Computed values

fluorite calcium fluoride, complex of the H interstitial and a F self-interstitial, charge state 0 | DFT (r2SCAN) | average net Bader charge of 3 calcium atoms at a distance of 2.9 Å from the defect centre 1.70 e
Nb (niobium) (space group Im-3m), Ga replacing Nb at the peak of the γ-surface path for a 1/2[1-11] displacement on (110) | PBEsol on r2SCAN geometries (remark: not checked against measurements) | segregation energy at the site closest to the fault plane (negative = bound) -0.043 eV
gaseous Mn(OAc)2⁺, cation of: bis(acetato)manganese | ωB97M-V//ωB97X-D3(BJ) | spin degeneracy of the electronic ground state 5
amorphous In-Ga-Zn oxide (In:Ga:Zn = 4:2:3), O atom (bonded to 2 In and 1 Zn; 1.76 Å from the defect) at interstitial H (charge -1; as a hydroxyl; nearest metals Zn at 2.5 Å, Zn at 2.5 Å, In at 2.6 Å, In at 2.9 Å and In at 3.0 Å) | DFT (r2SCAN) (remark: not checked against measurements; a learned potential made the glass; it may ionize in a larger cell; metals trap two of the electrons, and in HSE06 such forms are almost never as stable as charge +1; without the cell's charged background, about 0.2 eV higher per unit of positive charge; with the core hole its sign may differ) | initial-state chemical shift of the O 1s binding energy from its mean in the defect-free film 0.11 eV | initial-state chemical shift of the O 1s XPS binding energy from the same atom's defect-free value 0.38 eV
the reaction SiCl2I2* → SiCl2I* + I* on Si-terminated C54-TiSi2(111) | r2SCAN+rVV10//rev-vdW-DF2 (remark: not checked against measurements) | ΔE of reaction with adsorbates at infinite separation -1.11 eV
Ru(0001) with a 0.25 ML p(2×2) O overlayer in hcp hollow sites, reaction NH3 → NH2* + H* (dissociative adsorption), A = 1.01 nm² per surface cell | rev-vdW-DF2//r2SCAN+rVV10 (remark: r2SCAN+rVV10 missed its lab check on barriers) | activation energy from the adsorbed state 1.50 eV | energy of the transition state above the separated reactants 0.00 eV | ΔE‡_rev 0.32 eV
Y-doped polar orthorhombic HfO2 (Pca2₁) with Y on 18.8% of cation sites and charge-compensating vacancies on 4.69% of O sites, zero external stress, random alloy modelled by one Hf26Y6O61 SQS | r2SCAN+rVV10 (remark: the polar phase is strongly distorted) | direction-averaged clamped-strain static permittivity 24.3 | static dielectric tensor component ε_11 at fixed strain, with 1 along the long axis a 20.6 | static dielectric constant along b at fixed strain 23.3 | polar-axis (c) static dielectric constant, strain-clamped 29.1
interstitial H in amorphous In-Ga oxide (In:Ga = 1:5), 180-atom sample no. 2, Fermi level at the conduction band minimum, against ½H2 | DFT (r2SCAN) (remark: a learned potential made the glass; not checked against measurements) | formation energy of the most favorable site in the +1 charge state -0.70 eV | E_form at the most stable site (q = -1, hydride only for q = -1) 0.50 eV
cyclo[CH2CH2CH2CH2CH2CH2]* + * → cyclo[CH2CH2CH2CH2CH2CH]* + H* over Mo(321) | non-spin-polarized r2SCAN+rVV10//rev-vdW-DF2 (remark: the same calculation in rev-vdW-DF2 missed its lab check; these minima needn't be the lowest) | forward barrier height from the neighboring reactant-side minimum to the saddle point 0.421 eV | barrier of the reverse reaction from the nearest minimum on the product side of the transition state 0.655 eV
ZnInGaO4 (indium gallium zinc oxide) (space group R3m), Be-on-In substitution, ordered structure, charge state -1, off-center Be | hybrid DFT (HSE06) (remark: its small supercell probably lowers the symmetry) | on-site force constant of Be along the softest direction 6.6 eV/Å² | intermediate principal on-site spring constant k_mid of beryllium 14.8 eV/Å² | largest eigenvalue of the on-site force-constant matrix of Be 14.8 eV/Å²
interstitial O near the interface of amorphous SiO2 on amorphous InGaZnO4, 0.4 Å into the amorphous InGaZnO4 from interface 2, bonded to 1 O + 1 Si at charge +1, bonded to 1 Si + 1 Zn at charge -2 | hybrid DFT (HSE06) (remark: one site in one model; the defect moves or rebonds away from this site) | spin-only total magnetic moment of the supercell, charge state -2 0.00 Bohr magnetons | d_min of the O atom (bond to Si, q = -2) 1.566 angstrom | IAO partial charge on O (charge state -2) -1.08 e
amorphous In-Zn oxide (In:Zn = 1:3), Zn atom (bonded to 4 O at 1.94 to 2.07 Å), defect-free, quenched sample 4 | HSE06 on r2SCAN geometries (remark: such values missed their lab check; a learned potential made the glass; the sign means little, as η is near 1) | C_Q (e²qQ/h) of ⁶⁷Zn -13.1 MHz
the gas-phase abstraction SiH2Cl2 + CH3 → SiHCl2 + CH4 | PBE0-D3(BJ)//ωB97X-D3(BJ) | ΔH of reaction at 298 K -62.8 kJ mol⁻¹
amorphous mixed oxide of indium, gallium and zinc in the atomic proportions 1:1:4, O atom (bonded to 2 In and 1 Zn; 3.99 Å from the defect) at an O vacancy (charge +2; the missing O was bonded to 1 In and 3 Zn; nearest metals In at 2.0 Å, Zn at 2.4 Å, Zn at 2.4 Å, Zn at 2.5 Å and Zn at 3.1 Å) | DFT (r2SCAN) (remark: not checked against measurements; a learned potential made the glass; without the cell's charged background, about 0.2 eV higher per unit of positive charge; with the core hole its sign may differ) | initial-state chemical shift of the O 1s binding energy from its mean in the defect-free film -0.20 eV | initial-state chemical shift of the O 1s XPS binding energy from the same atom's defect-free value -0.04 eV
the gas-phase dissociation IrCl(PF3)2⁻ → IrCl(PF3)⁻ + PF3 | ωB97M-V//ωB97X-D3(BJ) (remark: not checked against measurements; far from the other functionals; includes a large, rough spin-orbit shift) | D(0 K) 1.40 eV
amorphous mixed oxide of indium, gallium and zinc in the atomic proportions 1:1:2, Zn atom (neighbours O at 1.87, 1.90 and 1.96 Å; nearest metal In at 2.80 Å; 2.21 Å from the defect) at an O vacancy holding one H (charge 0; as H on metal; the missing O was bonded to 2 Ga and 1 Zn; nearest metals In at 1.9 Å, Zn at 2.2 Å, Ga at 2.7 Å, In at 3.0 Å and Ga at 3.1 Å) | DFT (r2SCAN) (remark: a learned potential made the glass; it may ionize in a larger cell; this form is never the stable one in HSE06) | atomic s spin population ρ_s in the PAW sphere 0.012 electrons | on-site p spin magnetisation within the PAW radius 0.017 electrons | n_d↑ − n_d↓ in the atom's PAW sphere 0.013 electrons
GaN (gallium nitride) (space group P63mc), Sb substituting for N at the I2 intrinsic stacking fault on (0001), charge state 0 | PBEsol on r2SCAN geometries (remark: not checked against measurements) | segregation energy at the site closest to the fault plane (negative = bound) -0.108 eV
monoclinic hafnium oxide, Y-on-Hf substitution, charge 0, spin 1/2, about C1 symmetry, nucleus: O with 3 Hf at 2.04 to 2.16 Å, 2.74 Å from the atom with the most spin | r2SCAN on HSE06 geometries (remark: a lower, rearranged state exists) | ¹⁷O quadrupole coupling constant -1.52 MHz | Voronoi spin population of the atom 0.085 electrons
methyl-terminated OSG (SiCOH) with Me/Si ≈ 0.67 (Si27C18O45H54 cell), one CH4 molecule, at the bottleneck in one periodic cell, closest contact 2.02 Å between H of the gas and H of the glass, opening centred 1.98 Å from the nearest atom of the undisturbed structure | transition-state theory on r2SCAN+rVV10 (remark: not checked against measurements; the glass is a bond-switching model; one of the path's saddles is unconfirmed, so the barrier may be too low; uncertain by an order of magnitude or more; a real film may be far more permeable) | log10 of that cell's dilute-gas permeability in mol/(m s Pa) at 25 °C -15.1 | log10 of that cell's dilute-gas permeability in mol/(m s Pa) at 200 °C -14.7 | log10 of that cell's dilute-gas permeability in mol/(m s Pa) at 400 °C -14.3
H/Si(111) at a coverage of one H on every top-layer Si atom, etch step (*Si)SiH2Cl + HF(g) + H2O(g) → *SiH + H2O(g) + SiH2ClF(g) (HF breaking the last Si-Si back bond, with H2O as the proton's relay), simulation cell of 1.15 nm² | transition-state theory on r2SCAN+rVV10 (remark: this method missed its lab check on barriers) | log₁₀[k(25 °C)/s⁻¹] for reaction from the adsorbed complex -7.6 | log₁₀[k(250 °C)/s⁻¹] for reaction from the adsorbed complex 0.0 | log₁₀[k(600 °C)/s⁻¹] for reaction from the adsorbed complex 3.9
gaseous VO2F, name: fluorodioxovanadium | ωB97M-V//ωB97X-D3(BJ) (remark: not checked against measurements; unsure, as CCSD(T) disagrees) | VEA 2.60 eV
dissociative electron capture by AlH2(OH) in the gas phase giving AlH2 + OH⁻ | CCSD(T)//ωB97X-D3(BJ) (remark: not checked against measurements) | 0 K thermochemical limit for the reaction 3.80 eV
antipolar Pbca-ZrO2 with 9.38% of the host cations replaced by aluminum and 9.38% by vanadium, zero external stress, random alloy modelled by one Zr26Al3V3O64 SQS | DFT (r2SCAN) (remark: not checked against measurements) | shortest lattice parameter of the pseudocubic cell 4.994 angstrom | length of the middle pseudocubic axis 5.080 angstrom | longest pseudocubic lattice parameter 5.234 angstrom
α-PbO2-like TiO2 with 2 Ti → Lu and 1 O vacancy per 8-formula-unit cell, most stable of the configurations tested, unstressed, P1 space group | r2SCAN+rVV10 (remark: not checked against measurements; the α-PbO2-type cell is probably only metastable; the α-PbO2-type cell is partly reconstructed; the α-PbO2-type cell's phonons weren't tested) | average Ti bond length 1.929 angstrom | effective coordination number of Ti 5.3 | average Lu bond length 2.236 angstrom | effective coordination number of Lu 6.7
electron-induced dipolar dissociation of gaseous Ta(SiH3)Cl4 into Cl⁻ and Ta(SiH3)Cl3⁺ | ωB97M-V//ωB97X-D3(BJ) (remark: not checked against measurements) | 0 K thermochemical limit for the reaction 7.40 eV
pristine W(110), reaction Mo(CO)6 → Mo(CO)5* + CO* at a full inhibitor layer of butyl(dimethylamino)dimethylsilane (bound by SiMe2(nBu)(NMe2) → SiC8H20N* + ½ H2; 2.0 per nm²), less one molecule per cell,, cell footprint 1.48 nm², gas pressure set to 10 Pa | transition-state theory on rev-vdW-DF2//r2SCAN+rVV10 (remark: not checked against measurements; from a constrained structure, not a true saddle; its electronic state is in doubt; with estimated vibrations) | log10 of the net rate per site in s⁻¹ at 150 °C, ignoring competing reactions 4.2 | log10 of the net rate per site in s⁻¹ at 250 °C, ignoring competing reactions 4.2 | log10 of the net rate per site in s⁻¹ at 350 °C, ignoring competing reactions 4.1
a-SiCN:H with 21 at.% H (modeled as Si46N32C26H28), reaction Si-H + H2O → Si-OH + H2 of one molecule with one Si-H bond, at one 1.46 Å bond picked as typical, with the attacked Si bonded to 1 H and 3 N, and the leaving H to 1 Si, with the molecule beside it, before it reacts | r2SCAN+rVV10 (remark: the glass is a bond-switching model; other bonds change too) | net charge on the attacked Si by Bader partitioning 2.98 e | leaving H Bader charge -0.67 e | net Bader charge on the reacting molecule's O -1.29 e | partial charge (Bader) on the transferred H 0.60 e
undercoordinated Si atom (two bonds to O, one to Si, one dangling) near the boundary between SiO2 and the (110) surface of Si0.75Ge0.25 strained to a Si substrate, 1.4 Å into the amorphous SiO2 from interface 1, total charge 0, reaction: Si• + HCl → Si-Cl + H | r2SCAN+rVV10 (remark: one path at one site in one model; not checked against measurements) | forward reaction barrier 0.58 eV | energy of the transition state relative to the final state 0.62 eV | ΔE = E_final − E_initial -0.05 eV
amorphous SiO2 with 4.1 OH per nm², reaction O-H* + Ru(EtCp)2 → O-Ru(EtCp)* + EtCpH (Ru(EtCp)2 = bis(ethylcyclopentadienyl)ruthenium) at a full inhibitor layer of butylphosphonic acid (bound by BuPO3H2 + OH* → PC4H10O3* + H2O; 3.4 per nm²), 1.45 nm² cell, gas at 10 Pa | transition-state theory on r2SCAN+rVV10 (remark: not checked against measurements; from a constrained structure, not a true saddle; one patch of a glass that a learned potential made; the slab has a lower form; with estimated vibrations) | log10 of the first-order pre-exponential factor for reaction of the adsorbed species in s⁻¹ at 250 °C 11.1 | log10 k_fwd (k_fwd in s⁻¹, adsorbed reactant) at 250 °C -63.5
the aqueous cleavage of the Si-N bond of SiH(NH2)2-NHSiH3 (a cluster model of hydrogen-rich nitride or polysilazane) by HF, 3 further explicit waters, etchant at 1 mol/L, associative path | DLPNO-CCSD(T)/CBS//B3LYP-D4 plus ωB97M-V/SMD solvation (remark: this method missed its lab check) | relative Gibbs energy of the pre-reactive complex (25 °C, separated reactants as zero) 13.0 kJ mol⁻¹ | ΔG of TS1 for Si-F bond formation at 25 °C with respect to the separate reactants 19.4 kJ mol⁻¹ | G_rel of the 1st intermediate (adduct, T = 25 °C, referenced to separated reactants) -48.7 kJ mol⁻¹ | ΔG of the second intermediate vs. separated reactants (adduct, 25 °C) 2.7 kJ mol⁻¹ | G(TS3) − ΣG(isolated reactants) for Si–O bond making with H transfer at 25 °C 19.0 kJ mol⁻¹ | Gibbs free energy of the third intermediate (adduct) relative to the separated reactants at 25 °C -61.2 kJ mol⁻¹
CaPdPb (space group P-62m), r2SCAN structure | DFT (r2SCAN) | mean Fermi velocity v_F 5.83 ×10⁵ m/s
pristine RuAl (110) facet, C atom (in C4H11NSi; bonded to 3 H and C; C-C 1.52 Å) of reacted SiH3(NEt2) (split into C4H11NSi (on Al and Ru) and 2 × H (on Ru)), surface coverage 1.00 nm⁻² | RPBE ΔSCF on r2SCAN+rVV10 geometries (remark: its lab check passed, but had no case like this; other products may be lower; the hole is probably overscreened in this small cell; a charge-transfer final state, so the main line may lie higher) | C 1s core-level binding energy relative to E_F (calibrated against one experimental peak) 285.35 eV